Computed values

Crystal & Space group & experiment & Theory & Result \\
\hline
MgAlF$_{5}$ & No. 15 & - & r2SCAN shifted to the HSE06 gap & long-wavelength refractive index 1.37; high-frequency dielectric constant ε$_{∞}$ 1.87; refractive index at 589 nm 1.37; long-wavelength refractive-index anisotropy 0.010; birefringence value (Δn) at λ = 589 nm 0.011; V-number 140 \\
Cs$_{3}$KCu$_{2}$Cl$_{6}$ & No. 164 & - & r2SCAN+rVV10 shifted to the HSE06 gap & long-wavelength refractive index 1.56; high-frequency dielectric constant ε$_{∞}$ 2.42; refractive index at 589 nm 1.58; long-wavelength refractive-index anisotropy 0.029; birefringence value (Δn) at λ = 589 nm 0.031; V-number 39 \\
Cu$_{2}$AuPS$_{4}$ & No. 121 & - & r2SCAN shifted to the HSE06 gap & long-wavelength refractive index 2.93; high-frequency dielectric constant ε$_{∞}$ 8.58; refractive index at 589 nm 3.40; long-wavelength refractive-index anisotropy 0.092; birefringence value (Δn) at λ = 589 nm 0.140; direct absorption edge (α = 1 μm⁻¹) 2.03 eV \\
CdFeCl$_{14}$ & No. 1 & - & r2SCAN+rVV10 shifted to the HSE06 gap & long-wavelength refractive index 2.42; high-frequency dielectric constant ε$_{∞}$ 5.84; refractive index at 589 nm 1.81; long-wavelength refractive-index anisotropy 0.912; birefringence value (Δn) at λ = 589 nm 0.991; direct absorption edge (α = 1 μm⁻¹) 0.75 eV \\
silver(II) fluoride & No. 60 & - & r2SCAN+rVV10 shifted to the HSE06 gap & long-wavelength refractive index 2.19; high-frequency dielectric constant ε$_{∞}$ 4.79; refractive index at 589 nm 2.53; long-wavelength refractive-index anisotropy 0.748; birefringence value (Δn) at λ = 589 nm 1.181; direct absorption edge (α = 1 μm⁻¹) 2.61 eV \\
CuC$_{10}$N$_{2}$H$_{6}$I$_{4}$Cl$_{2}$ & No. 2 & - & r2SCAN+rVV10 shifted to the HSE06 gap & long-wavelength refractive index 1.91; high-frequency dielectric constant ε$_{∞}$ 3.65; refractive index at 589 nm 1.97; long-wavelength refractive-index anisotropy 0.423; birefringence value (Δn) at λ = 589 nm 0.469; V-number 18 \\
bismuth scandate & No. 62 & - & r2SCAN shifted to the HSE06 gap & long-wavelength refractive index 2.26; high-frequency dielectric constant ε$_{∞}$ 5.10; refractive index at 589 nm 2.33; long-wavelength refractive-index anisotropy 0.059; birefringence value (Δn) at λ = 589 nm 0.070; V-number 23 \\
Na$_{5}$PuS$_{5}$ & No. 12 & - & r2SCAN shifted to the HSE06 gap & long-wavelength refractive index 2.33; high-frequency dielectric constant ε$_{∞}$ 5.44; refractive index at 589 nm 2.21; long-wavelength refractive-index anisotropy 0.114; birefringence value (Δn) at λ = 589 nm 0.398; direct absorption edge (α = 1 μm⁻¹) 1.47 eV \\
CaMgTe$_{2}$ & No. 59 & - & r2SCAN+rVV10 shifted to the HSE06 gap & long-wavelength refractive index 2.60; high-frequency dielectric constant ε$_{∞}$ 6.78; refractive index at 589 nm 2.82; long-wavelength refractive-index anisotropy 0.015; birefringence value (Δn) at λ = 589 nm 0.031; direct absorption edge (α = 1 μm⁻¹) 3.22 eV \\
CrSbSe & No. 198 & - & r2SCAN shifted to the HSE06 gap & long-wavelength refractive index 3.90; high-frequency dielectric constant ε$_{∞}$ 15.2; refractive index at 589 nm 4.88; direct absorption edge (α = 1 μm⁻¹) 1.42 eV; calculated absorption threshold measured from the band-gap energy 0.46 eV; direct absorption edge (α = 10 μm⁻¹) 1.76 eV \\
RbBiMo2O8 & P21/c & - & r2SCAN shifted to the HSE06 gap+SOC & long-wavelength refractive index 2.15; high-frequency dielectric constant ε$_{∞}$ 4.61; refractive index at 589 nm 2.23; long-wavelength refractive-index anisotropy 0.069; birefringence value (Δn) at λ = 589 nm 0.092; V-number 18 \\
C$_{4}$H$_{2}$KN$_{5}$O$_{6}$ & No. 14 & - & r2SCAN+rVV10 shifted to the HSE06 gap & long-wavelength refractive index 1.89; high-frequency dielectric constant ε$_{∞}$ 3.59; refractive index at 589 nm 2.03; long-wavelength refractive-index anisotropy 0.308; birefringence value (Δn) at λ = 589 nm 0.365; V-number 5.9 \\
SrMn$_{2}$O$_{4}$ & No. 57 & - & r2SCAN+U shifted to the HSE06 gap & long-wavelength refractive index 2.11; high-frequency dielectric constant ε$_{∞}$ 4.46; refractive index at 589 nm 2.18; long-wavelength refractive-index anisotropy 0.137; birefringence value (Δn) at λ = 589 nm 0.152; V-number 20 \\
Li$_{3}$RhO$_{3}$ & No. 148 & - & r2SCAN shifted to the HSE06 gap & long-wavelength refractive index 2.13; high-frequency dielectric constant ε$_{∞}$ 4.55; refractive index at 589 nm 2.22; long-wavelength refractive-index anisotropy 0.101; birefringence value (Δn) at λ = 589 nm 0.117; V-number 16 \\
CuAu-ordered copper indium telluride & - & CuInTe2 (I-42d): electronic permittivity 9.3; CuInTe2 (chalcopyrite, I-42d): refractive index 3.4 & r2SCAN+rVV10 shifted to the HSE06 gap & long-wavelength refractive index 3.21; high-frequency dielectric constant ε$_{∞}$ 10.3; refractive index at 589 nm 3.74; long-wavelength refractive-index anisotropy 0.151; birefringence value (Δn) at λ = 589 nm 0.342; direct absorption edge (α = 1 μm⁻¹) 0.90 eV \\
C12H17Cl3N2Pd & P-1 & - & r2SCAN+rVV10 shifted to the HSE06 gap & long-wavelength refractive index 1.81; high-frequency dielectric constant ε$_{∞}$ 3.26; refractive index at 589 nm 1.86; long-wavelength refractive-index anisotropy 0.233; birefringence value (Δn) at λ = 589 nm 0.276; V-number 20 \\
Na$_{2}$Al$_{2}$Se$_{3}$S & No. 5 & - & r2SCAN+rVV10 shifted to the HSE06 gap & long-wavelength refractive index 2.11; high-frequency dielectric constant ε$_{∞}$ 4.43; refractive index at 589 nm 2.19; long-wavelength refractive-index anisotropy 0.055; birefringence value (Δn) at λ = 589 nm 0.057; V-number 19 \\
erbium(III) sulfide & No. 11 & - & r2SCAN shifted to the HSE06 gap & long-wavelength refractive index 2.50; high-frequency dielectric constant ε$_{∞}$ 6.26; refractive index at 589 nm 2.66; long-wavelength refractive-index anisotropy 0.028; birefringence value (Δn) at λ = 589 nm 0.037; direct absorption edge (α = 1 μm⁻¹) 2.57 eV \\
Ba$_{3}$Ta$_{2}$Se$_{9}$ & No. 14 & - & r2SCAN+rVV10 shifted to the HSE06 gap & long-wavelength refractive index 2.87; high-frequency dielectric constant ε$_{∞}$ 8.24; refractive index at 589 nm 3.58; long-wavelength refractive-index anisotropy 0.368; birefringence value (Δn) at λ = 589 nm 0.754; direct absorption edge (α = 1 μm⁻¹) 2.02 eV \\
K4Mg2PbSn & Amm2 & - & r2SCAN shifted to the HSE06 gap & long-wavelength refractive index 3.62; high-frequency dielectric constant ε$_{∞}$ 13.1; refractive index at 589 nm 2.69; long-wavelength refractive-index anisotropy 0.792; birefringence value (Δn) at λ = 589 nm 1.218; direct absorption edge (α = 1 μm⁻¹) 0.64 eV \\
C$_{24}$H$_{38}$Br$_{2}$NiO$_{2}$P$_{2}$ & No. 2 & - & r2SCAN+rVV10 shifted to the HSE06 gap & long-wavelength refractive index 1.73; high-frequency dielectric constant ε$_{∞}$ 2.98; refractive index at 589 nm 1.76; long-wavelength refractive-index anisotropy 0.131; birefringence value (Δn) at λ = 589 nm 0.147; V-number 31 \\
RbZnRhF$_{6}$ & No. 74 & - & r2SCAN shifted to the HSE06 gap & long-wavelength refractive index 1.58; high-frequency dielectric constant ε$_{∞}$ 2.50; refractive index at 589 nm 1.60; long-wavelength refractive-index anisotropy 0.047; birefringence value (Δn) at λ = 589 nm 0.067; V-number 30 \\
MnSb$_{4}$O$_{12}$ & No. 1 & - & r2SCAN+U shifted to the HSE06 gap & long-wavelength refractive index 2.09; high-frequency dielectric constant ε$_{∞}$ 4.38; refractive index at 589 nm 2.17; long-wavelength refractive-index anisotropy 0.036; birefringence value (Δn) at λ = 589 nm 0.042; V-number 17 \\
Cs$_{3}$KBi$_{2}$O$_{5}$ & No. 8 & - & r2SCAN+rVV10 shifted to the HSE06 gap & long-wavelength refractive index 1.85; high-frequency dielectric constant ε$_{∞}$ 3.44; refractive index at 589 nm 1.91; long-wavelength refractive-index anisotropy 0.068; birefringence value (Δn) at λ = 589 nm 0.078; V-number 19 \\